Computed values

Q: What does phonons alone in r²SCAN, at 300 K give for Sc4AsSe3 (P-3m1) (spin-orbit: if heavy)?
A: The intrinsic (phonon-limited) resistivity ρ$_e$-ph at T = 300 K (r²SCAN plus SOC correction, if any) is 33.75 μΩ·cm and the r2SCAN electron mean free path at 300 K, including any spin-orbit correction is 6.9 nm.

Task: estimate the phonons alone in r²SCAN, at 300 K result for tetragonal Ru$_6$Ag$_7$Ge$_2$Si$_3$ (P4/mmm) (spin-orbit: if heavy).
Answer: intrinsic (phonon-limited) resistivity ρ$_e$-ph at T = 300 K (r²SCAN plus SOC correction, if any) 10.98 μΩ·cm and r2SCAN electron mean free path at 300 K, including any spin-orbit correction 15.4 nm